Computed values

When Ir at the Si position in 4H-SiC (4H phase, q = +1, Si lattice site with 4 Si–C distances of 1.88–1.89 Å) is calculated with DFT-r2SCAN (remark: such values missed their lab check), the initial-state C 1s binding-energy shift from the perfect crystal (mean over 4 atoms 2.0 Å from the defect's centre) is 1.30 eV, the initial-state C 1s binding-energy shift from the perfect crystal (one atom 3.1 Å from the defect's centre) is 0.61 eV and the initial-state C 1s binding-energy shift from the perfect crystal (mean over 3 atoms 3.6 Å from the defect's centre) is 0.40 eV.